Simulation summary

We ran DFT-PBEsol on trigonal Fe2PdNi in #156 (pressure: 10 GPa) and found that its DOS within ~0.2 eV of E_F is 0.954 states/eV per atom, its mean Fermi velocity ⟨v_F⟩ is 2.951 10⁵ m/s and its spin polarisation in the vicinity of the Fermi level is -56.13 %.